{"formula": "solution-phase oxidation by HO2⁻ of the Ge–Si linkage in GeH2F–SiH3 (a cluster mimicking SiGe, with water as solvent)", "case": "3 more waters included explicitly, 1 mol dm⁻³ etchant, oxidation proceeds stepwise", "xc": "ωB97M-V/SMD//B3LYP-D4", "remark": "this method missed its lab check", "electronic energy of the first intermediate relative to the separated reactants (adduct) [kJ/mol]": -40.1, "electronic energy of the second intermediate relative to the separated reactants (with the bond whole) [kJ/mol]": -67.7, "electronic energy of the third intermediate relative to the separated reactants (with the bond broken and nothing in its place) [kJ/mol]": -68.1, "electronic energy of the fourth transition state relative to the separated reactants (Ge-O forms and O-O breaks) [kJ/mol]": -35.3, "electronic energy of the product complex relative to the separated reactants [kJ/mol]": -540.3}
{"formula": "Si nitride Si-N bond cleavage by OH⁻ (SiF3-N(SiH3)2 cluster, aqueous phase)", "case": "microsolvated by 4 extra waters, 1 mol/L etchant, associative route", "xc": "ωB97M-V/SMD//B3LYP-D4", "remark": "this method missed its lab check; a structure keeps a stray imaginary mode", "electronic energy of the first intermediate relative to the separated reactants (adduct) [kJ/mol]": -69.3}
{"formula": "aqueous cleavage of the Ga-O bond of Ga(OH)2(H2O)-OIn(OH)2(H2O) (a cluster model of an oxide of In, Ga, Zn or Sn, such as IGZO or ITO) by HF2⁻", "case": "plus 3 explicit H2O, etchant conc. 1 M, route beginning with attachment of the incoming group to the metal", "xc": "ωB97M-V/SMD//B3LYP-D4", "remark": "this method missed its lab check; includes the metal's uptake of water; the metal may hold too few waters; forms with a further bridge, which can be much lower, were left out", "electronic energy of the first intermediate relative to the separated reactants (with the bond whole and a new group other than water on the metal) [kJ/mol]": -147.2, "electronic energy of the second transition state relative to the separated reactants (Ga-F forms) [kJ/mol]": -132.4, "electronic energy of the second intermediate relative to the separated reactants (with the bond whole and a new group other than water on the metal) [kJ/mol]": -153.4, "electronic energy of the product complex relative to the separated reactants [kJ/mol]": -129.4}
{"formula": "the aqueous cleavage of the P-O bond of PO(OH)2-OPO(OH)2 (a cluster model of phosphosilicate glass) by HF2⁻", "case": "3 further explicit waters, etchant at 1 mol/L, associative path", "xc": "ωB97M-V/SMD//B3LYP-D4", "remark": "this method missed its lab check", "electronic energy of the first intermediate relative to the separated reactants (adduct) [kJ/mol]": -62.4}